Relaxed structures from a DFT study of a free-standing (111) film of 5 cation layers cut from monoclinic (P21/c) Hf0.5Zr0.5O2; Hf and Zr in alternate planes, with 4 × (O replaced by NH) on each face per 49 Å² cell

They can include metastable forms, forms that only their symmetry keeps from distorting, and reference structures, such as a clean host or a free molecule. Many lattices were held, and may come from another functional. Learned potentials proposed many of the starting structures, and made any amorphous part.

A film (8 H, 10 Hf, 8 N, 32 O and 10 Zr atoms), relaxed in r2SCAN+rVV10:
68
Lattice="7.2949 0 0 -3.1298 6.7151 0 0 0 29.8" pbc="T T F"
H -0.508 6.261 7.008
H 1.76 5.262 7.186
H 3.563 2.181 7.424
H -1.961 5.635 7.384
N -1.084 5.952 7.786
N 1.823 5.324 8.202
O -0.273 1.128 8.357
N 3.535 2.051 8.443
Zr 5.246 0.651 9.117
Zr 1.587 1.111 9.166
Hf 3.246 4.087 9.42
Hf -0.056 4.759 9.375
O 1.284 3.193 9.739
O 5.271 4.241 9.675
O 0.158 6.587 10.144
O 2.952 5.867 10.427
O 5.554 1.655 10.859
N 1.111 0.917 11.132
O 3.313 3.281 11.286
O -0.153 4.38 11.507
Zr 5.287 3.391 11.921
Zr 1.369 2.857 11.992
Hf 6.562 0.222 12.124
Hf -0.507 6.479 12.217
O -2.408 5.443 12.572
O 1.485 6.582 12.743
O -0.484 2.21 13.005
O 2.394 1.481 13.296
O 1.893 3.958 13.685
O 4.675 3.222 13.953
O -0.43 5.558 14.155
O 3.468 6.676 14.339
Zr 1.547 5.694 14.699
Zr -2.339 5.202 14.814
Hf 6.227 2.03 15.049
Hf 2.809 2.538 14.988
O 4.309 1.084 15.417
O 0.901 2.178 15.578
O 3.104 4.5 15.853
O -1.383 3.747 16.107
O -1.839 6.24 16.51
O 0.948 5.517 16.774
O 6.302 1.124 16.967
O 2.871 2.273 17.217
Zr 4.389 0.799 17.62
Zr 0.966 1.259 17.587
Hf -0.887 4.824 17.77
Hf 2.476 4.334 17.877
O 0.611 3.385 18.224
O 4.471 4.448 18.438
O 2.56 0.049 18.631
O 2.233 6.069 18.895
O 4.866 1.86 19.313
N 0.403 1.105 19.647
O 2.528 3.505 19.997
O -0.834 4.579 19.989
Zr 0.551 2.939 20.413
Zr 4.538 3.645 20.352
Hf 5.711 0.394 20.616
Hf -1.182 6.637 20.633
O 0.741 6.68 21.3
N 4.245 5.695 21.387
N 5.947 2.393 21.586
N 1.645 1.714 22.028
H 4.164 5.508 22.392
H 2.529 1.974 22.456
H 5.955 2.482 22.602
H 1.016 1.478 22.792

A film (8 H, 10 Hf, 8 N, 32 O and 10 Zr atoms), relaxed in r2SCAN+rVV10:
68
Lattice="7.2949 0 0 -3.1298 6.7151 0 0 0 29.6" pbc="T T F"
H -0.469 6.184 7.006
H 1.739 5.281 7.229
H 3.648 2.171 7.418
H -1.947 5.65 7.415
N -1.052 5.938 7.801
N 1.833 5.356 8.242
O -0.245 1.045 8.378
N 3.572 2.034 8.433
Zr 5.262 0.635 9.133
Zr 1.609 1.152 9.165
Hf 3.183 4.053 9.436
Hf -0.054 4.743 9.429
N 1.283 3.15 9.783
O 5.283 4.209 9.771
O 0.11 6.633 10.204
O 2.958 5.856 10.476
O 5.609 1.637 10.884
O 1.096 0.885 11.177
O 3.345 3.263 11.349
O -0.131 4.429 11.588
Zr 5.303 3.397 11.899
Zr 1.374 2.908 11.977
Hf 6.523 0.206 12.165
Hf -0.486 6.473 12.264
O -2.392 5.481 12.601
O 1.486 6.601 12.787
O -0.462 2.197 13.004
O 2.361 1.487 13.286
O 1.924 3.996 13.668
O 4.693 3.231 13.965
O -0.41 5.561 14.189
O 3.467 6.682 14.375
Zr 1.564 5.695 14.745
Zr -2.327 5.202 14.831
Hf 6.222 2.047 15.049
Hf 2.816 2.552 14.971
O 4.301 1.091 15.414
O 0.904 2.192 15.569
O 3.111 4.501 15.861
O -1.367 3.755 16.13
O -1.827 6.241 16.525
O 0.956 5.53 16.801
O 6.286 1.145 16.977
O 2.874 2.285 17.207
Zr 0.971 1.268 17.546
Zr 4.37 0.814 17.625
Hf -0.861 4.825 17.813
Hf 2.495 4.343 17.91
O 0.636 3.378 18.241
O 4.506 4.451 18.459
O 2.553 0.068 18.657
O 2.197 6.094 18.912
O 4.755 1.828 19.382
N 0.338 1.076 19.577
O 2.557 3.648 19.955
O -0.794 4.577 20.035
Zr 4.577 3.643 20.381
Hf 5.858 0.426 20.548
Zr 0.654 2.88 20.451
Hf -1.271 6.709 20.648
N 4.255 5.706 21.396
N 5.997 2.362 21.58
O 1.805 1.701 21.659
N 0.823 6.511 21.671
H 0.962 5.576 22.056
H 4.187 5.641 22.416
H 3.845 0.408 22.481
H 6.105 2.383 22.594
